Simulation summary

With DFT-r2SCAN, we obtain for interstitial Cr in cubic BAs (space group F-43m) a QTAIM charge of the Cr atom with the defect in the +2 charge state of 0.96 e, a QTAIM charge of the Cr atom with the defect in the +1 charge state of 0.76 e and a QTAIM charge of the Cr atom with the defect in the 0 charge state of 0.64 e.

With HSE06 on r2SCAN geometries, we obtain for a Zn atom (with a share of the trapped electrons; neighbours O at 1.92, 1.97 and 2.01 Å; nearest metal In at 2.70 Å; 4.62 Å from the defect) at interstitial H (charge -1; as a hydroxyl; nearest metals In at 2.5 Å, In at 2.7 Å, Ga at 2.9 Å, In at 3.0 Å and Ga at 3.0 Å) in InGaZnO4 in a low-density amorphous state at 5.53 g/cm³ (remark: such values missed their lab check; a learned potential made the glass; it may ionize in a larger cell; metals trap two of the electrons, and in HSE06 such forms are almost never as stable as charge +1) a ⁶⁷Zn quadrupolar coupling constant C_Q of 18.4 MHz and an EFG asymmetry parameter η of 0.46.

With rev-vdW-DF2, we obtain for the cyclic surface species cyclo[CH(SiH2)CHCHCHCH] on the mixed cobalt/silicon-terminated CoSi2(110) face a shortest adsorbate-to-substrate Si–Co bond distance of 2.30 Å, a d_min(Si_ads-Si_surf) of 2.34 Å, a shortest adsorbate-to-substrate H–Co bond distance of 1.59 Å, a shortest adsorbate-to-substrate C–Si bond distance of 1.94 Å, a longest silicon-hydrogen bond length in the adsorbate of 1.68 Å and an intra-adsorbate Si–C bond length of 1.91 Å.

Calculations on the electron-induced cleavage of a free Mo(CO)2(PH3) molecule into neutral Mo(CO)(PH3), the CO⁺ fragment ion and 2 outgoing electrons with B2GP-PLYP-D3(BJ)//ωB97X-D3(BJ) (remark: not checked against measurements; a ground state's spin is unsure) yield a thermochemical reaction threshold ΔE(0 K) of 16.86 eV.

Calculations on the initial uptake of tetrakis(dimethylamido)hafnium after the inhibitor acetylacetone (enol) (100 Pa; a layer with a one-molecule gap in each cell wherever it stays) on bare W(110) vs. a-HfO2 (6.7 OH/nm²) (P_prec = 10 Pa) with transition-state theory on rev-vdW-DF2//r2SCAN+rVV10 (no better than guessing on published processes) (remark: this method missed its lab check on sticking probabilities; first steps on ideal surfaces, not a film's selectivity; one patch of a glass that a learned potential made; the limits are for a further step that takes 1 s or no time; this approach missed its lab check on selectivity; uptake on HfO2 is rough; uptake on W(110) is rough) yield a lower bound on the uptake rate on W(110) relative to that on HfO2 at 150 °C, as log10 of 5.3, a lower bound on the uptake rate on W(110) relative to that on HfO2 at 250 °C, as log10 of 4.2, an upper limit of log10 of the uptake rate on W(110) over that on HfO2 at 150 °C of 14.7 and an upper limit of log10 of the uptake rate on W(110) over that on HfO2 at 250 °C of 11.9.

Calculations on a surface Si atom (bonded to 3 Si, and to I of the adsorbate; 0.5 Å below the adsorbate-free surface's top heavy atom) beside intact adsorbed SiI4 on bare Si(100), with buckled dimers (p(2×2)) (coverage 0.85 per nm²) with HSE06 ΔSCF on r2SCAN+rVV10 geometries (remark: its lab check passed, but had no case like this; at best metastable, as a reacted form is lower) yield a Si 2p3/2 core-level binding energy (CLBE, from the surface's pre-adsorption vacuum level, aligned to one measured peak) of 105.00 eV and a Si 2p3/2 core-level shift with respect to the substrate line of 0.71 eV.

Calculations on an In atom (bonded to 5 O; 3.18 Å from the defect) at an O vacancy holding one H (charge +1; as H on metal; the missing O was bonded to 1 In and 3 Zn; nearest metals Zn at 2.0 Å, Zn at 2.1 Å, Zn at 2.4 Å, In at 2.5 Å and In at 3.0 Å) in amorphous In-Ga-Zn-O (In:Ga:Zn = 3:1:1) with HSE06 on r2SCAN geometries (remark: such values missed their lab check, which had only other elements; a learned potential made the glass) yield a ¹¹⁵In NQCC (C_Q) of 274 MHz.

With rev-vdW-DF2, we obtain for the (111) facet of NiSi, Ni/Si-terminated, with adsorbed NO (supercell area of 1.16 nm²) (remark: the surface itself rearranges; at best metastable in rev-vdW-DF2) a work function at a coverage of 10.4 per nm² of 5.58 eV and a mean Bader charge per adsorbate at 10.4 per nm² of -1.36 e.

Calculations on N on C's site with added H near the interface of SiO2 on 4H-SiC(11-20) (Δz = 2.4 Å into 4H-SiC from interface 1) with DFT-r2SCAN (remark: one site in one model; the passivant doesn't stay bonded at the defect; this method missed its lab check) yield a C–H bond length in charge state 0 of 1.094 Å, a harmonic-approximation C-H stretch wavenumber ν̃ at q = 0 of 3016 cm⁻¹, an anharmonic carbon-hydrogen stretching wavenumber, charge 0 of 2881 cm⁻¹, a harmonic C-D bond-stretching wavenumber, charge state q = 0 of 2214 cm⁻¹ and an anharmonic ν(C-D), q = 0 of 2141 cm⁻¹.

With RPBE on rescaled r2SCAN geometries, we obtain for cleavage through a sheet of interstitial H in the (111) plane of Cu (space group Fm-3m) (6.03 H per nm² or 1 per 3 primitive cells of the plane, neutral cell, cut between atomic planes 2.06 Å apart) a change in relaxed ideal work of fracture per H atom (energy at the new surface minus that in the bulk, negative if embrittling) of -0.63 eV and a relative change in relaxed cleavage energy compared with the pristine crystal of -25.9 %.

Calculations on a free pair of neutral hydrogen and platinum atoms (ΔE = E_pair − ΣE_atom, lowest electronic state identified) with scalar-relativistic CCSD(T) (remark: not checked against measurements; lacks spin-orbit coupling, which matters here) yield an interatomic potential energy U(r) at r = 1 Å of 3.984 eV, an interatomic potential energy U(r) at r = 1.1 Å of 0.334 eV, an interatomic potential energy U(r) at r = 1.2 Å of -1.778 eV and an interatomic potential energy U(r) at r = 1.3 Å of -2.928 eV.

With scalar-relativistic Hartree-Fock, we obtain for a free pair of neutral titanium and lutetium atoms (ΔE = E_pair − ΣE_atom, lowest electronic state identified) (remark: not checked against measurements) an interatomic potential energy U(r) at r = 0.7 Å of 615.6 eV, an interatomic potential energy U(r) at r = 0.8 Å of 362.3 eV, an interatomic potential energy U(r) at r = 0.9 Å of 219.3 eV, an interatomic potential energy U(r) at r = 1 Å of 137.2 eV, an interatomic potential energy U(r) at r = 1.1 Å of 88.60 eV and an interatomic potential energy U(r) at r = 1.2 Å of 58.69 eV.

Calculations on tetrakis(dimethylamido)titanium adsorbed on amorphous HfO2 surface bearing 6.7 OH groups per nm² (surface cell area 1.19 nm²) with r2SCAN+rVV10 (remark: not checked against measurements; includes a rearrangement of the surface; one patch of a glass that a learned potential made) yield a molecular adsorption energy (negative if bound) of -1.72 eV.

Calculations on Ta(NH2)Cl5* → Ta(HCl)(NH)Cl4* on the N-terminated ε-TaN(10-11) surface with RPBE//rev-vdW-DF2 (remark: this method puts whole depositions too far uphill) yield a ΔE of reaction with adsorbates at infinite separation of 0.92 eV.

Calculations on CH3CHCHC_ads → CH2CHCHC_ads + H_ads on aluminum-terminated Al3Ti(110) with optB88-vdW//rev-vdW-DF2 (remark: the same calculation in rev-vdW-DF2 missed its lab check) yield an activation energy from the adsorbed reactant of 1.20 eV.

With PBE0-D3(BJ)//ωB97X-D3(BJ), we obtain for the gas-phase dissociative electron attachment e⁻ + Si(O)HMe → Si(O)H⁻ + CH3 (remark: not checked against measurements) a thermochemical reaction threshold ΔE(0 K) of 1.61 eV.